DFT results

When the gas-phase dissociative ionization e⁻ + InMe2(O2CH) → InMe2 + O2CH⁺ (rearranged) + 2 e⁻ is calculated with ωB97M-V//ωB97X-D3(BJ) (remark: not checked against measurements), the 0 K thermochemical threshold energy is 12.18 eV. When electron-impact ion-pair formation from gas-phase Ni(C2H4) giving C2H4⁺ + Ni⁻ is calculated with CCSD(T)//ωB97X-D3(BJ) (remark: not checked against measurements; some of this molecule's thresholds have a large triples correction), the 0 K thermochemical threshold energy is 10.92 eV. We ran CCSD(T)//ωB97X-D3(BJ) on the gas-phase dissociative electron attachment e⁻ + Zn(allyl)2 → Zn(allyl)⁻ + allyl (remark: not checked against measurements) and found that its 0 K thermochemical threshold energy is 1.30 eV. We ran CCSD(T)//ωB97X-D3(BJ) on the gas-phase ion-pair formation e⁻ + nBuNH2 → NH2CH2CH2⁺ (rearranged) + C2H5⁻ + e⁻ (parent molecule: butylamine) (remark: not checked against measurements) and found that its 0 K thermochemical threshold energy is 9.23 eV. When the gas-phase electron-impact dissociative ionization Mo(CO)2(NH3) + e⁻ → NH3⁺ + Mo(CO)2 + 2e⁻ is calculated with ωB97M-V//ωB97X-D3(BJ) (remark: not checked against measurements; a ground state's spin is unsure), the 0 K thermochemical threshold energy is 11.34 eV. We ran B2GP-PLYP-D3(BJ)//ωB97X-D3(BJ) on the gas-phase dissociative electron attachment e⁻ + GeMe2I → GeMe2 + I⁻ (remark: not checked against measurements; a structure keeps a stray imaginary mode) and found that its 0 K thermochemical threshold energy is -0.94 eV. When the gas-phase ion-pair formation e⁻ + Rh(CO)(PMe3) → Rh(PMe3)⁻ + CO⁺ + e⁻ is calculated with ωB97M-V//ωB97X-D3(BJ) (remark: not checked against measurements), the 0 K thermochemical threshold energy is 15.87 eV. We ran r2SCAN-D4//ωB97X-D3(BJ) on the gas-phase dissociative electron attachment e⁻ + SnMe3 → SnMe2⁻ + CH3 (remark: not checked against measurements) and found that its 0 K thermochemical threshold energy is 0.72 eV. When the gas-phase ion-pair formation e⁻ + PCl2(SMe) → PCl(SMe)⁺ + Cl⁻ + e⁻ is calculated with r2SCAN-D4//ωB97X-D3(BJ) (remark: not checked against measurements), the 0 K thermochemical threshold energy is 7.22 eV. We ran r2SCAN-D4//ωB97X-D3(BJ) on the gas-phase DEA reaction PF3 + e⁻ → PF2 + F⁻ (remark: not checked against measurements) and found that its 0 K thermochemical threshold energy is 2.23 eV. We ran PBE0-D3(BJ)//ωB97X-D3(BJ) on the gas-phase dissociative ionization e⁻ + BHEt2 → BEt2⁺ + H + 2 e⁻ (remark: not checked against measurements) and found that its 0 K thermochemical threshold energy is 10.13 eV. When the gas-phase DEA reaction WF4Cl + e⁻ → WF3Cl + F⁻ is calculated with r2SCAN-D4//ωB97X-D3(BJ) (remark: not checked against measurements; a ground state's spin is unsure), the 0 K thermochemical threshold energy is 1.75 eV. We ran PBE0-D3(BJ)//ωB97X-D3(BJ) on the gas-phase dissociative electron attachment e⁻ + WO2(OH)(OtBu) → WO2(OH)⁻ + OtBu (remark: not checked against measurements) and found that its 0 K thermochemical threshold energy is 2.71 eV. When electron-impact ion-pair formation from gas-phase SiFClBr giving SiFBr⁺ and Cl⁻ is calculated with ωB97M-V//ωB97X-D3(BJ) (remark: not checked against measurements), the 0 K thermochemical threshold energy is 8.93 eV. We ran ωB97M-V//ωB97X-D3(BJ) on the gas-phase dissociative ionization e⁻ + Mo(O)EtCl → MoOCl⁺ + C2H5 + 2 e⁻ (remark: not checked against measurements; a ground state's spin is unsure) and found that its 0 K thermochemical threshold energy is 10.92 eV. When the gas-phase dissociative electron attachment e⁻ + RhCp(CNMe) → Rh(CNMe) + Cp⁻ (CNMe: methyl isocyanide) is calculated with PBE0-D3(BJ)//ωB97X-D3(BJ) (remark: not checked against measurements; a ground state's spin is unsure), the 0 K thermochemical threshold energy is 1.20 eV. When the gas-phase dissociative ionization e⁻ + W(CO)5(NCMe) → W(CO)4(NCMe)⁺ + CO + 2 e⁻ (NCMe: acetonitrile) is calculated with ωB97M-V//ωB97X-D3(BJ) (remark: not checked against measurements; far from the other functionals), the 0 K thermochemical threshold energy is 8.54 eV. We ran ωB97M-V//ωB97X-D3(BJ) on the gas-phase dissociative electron attachment e⁻ + AlHMe2 → AlMe2 + H⁻ (remark: not checked against measurements) and found that its 0 K thermochemical threshold energy is 2.93 eV. When the gas-phase dissociative ionization e⁻ + nPrOH → CH3CH2CHOH + H⁺ + 2 e⁻ (parent molecule: 1-propanol) is calculated with ωB97M-V//ωB97X-D3(BJ), the 0 K thermochemical threshold energy is 17.45 eV. When the gas-phase ion-pair formation e⁻ + SiF(NMe2) → Si(NMe2)⁺ + F⁻ + e⁻ is calculated with ωB97M-V//ωB97X-D3(BJ) (remark: not checked against measurements), the 0 K thermochemical threshold energy is 9.30 eV. When the gas-phase dissociative ionization e⁻ + SiH(NHMe) → SiH + NHMe⁺ (rearranged) + 2 e⁻ is calculated with CCSD(T)//ωB97X-D3(BJ) (remark: not checked against measurements), the 0 K thermochemical threshold energy is 10.28 eV. We ran r2SCAN-D4//ωB97X-D3(BJ) on the gas-phase dissociative ionization e⁻ + i-Si4H10 → Si(SiH3)3⁺ + H + 2 e⁻ (remark: not checked against measurements) and found that its 0 K thermochemical threshold energy is 10.79 eV. We ran r2SCAN-D4//ωB97X-D3(BJ) on the FeS⁻ + S dissociation channel of electron attachment to an isolated FeS2 molecule (remark: not checked against measurements; a ground state's spin is unsure) and found that its 0 K thermochemical threshold energy is 1.27 eV. We ran ωB97M-V//ωB97X-D3(BJ) on electron-impact cracking of CH2FO gas to HCHO⁺ + F + 2e⁻ (parent molecule: fluoromethoxy radical) (remark: not checked against measurements) and found that its 0 K thermochemical threshold energy is 12.65 eV.